DFT-r2SCAN gives MgPt2Ag in I4/mmm, #139 an unscreened Drude plasma frequency ħω_p of 6.77 eV, a lowest unscreened intraband plasma energy over electric-field directions of 5.91 eV, a LSPR quality factor −ε′/ε″ (λ = 633 nm) of 0.56, a solar energy absorption of an opaque layer of 33 %, a visible light transmission (VLT) through a 10 nm film of 31 % and a width of the photon-energy range with hyperbolic dispersion of 0.00 eV.
DFT-r2SCAN gives Ca3PdAl3 in C2/m, #12 an unscreened Drude plasma frequency ħω_p of 3.63 eV, a lowest unscreened intraband plasma energy over electric-field directions of 2.22 eV, an energy of the lowest-lying plasmon of 11.61 eV, a LSPR quality factor −ε′/ε″ (λ = 633 nm) of 0.80, a solar energy absorption of an opaque layer of 33 % and a visible light transmission (VLT) through a 10 nm film of 37 %.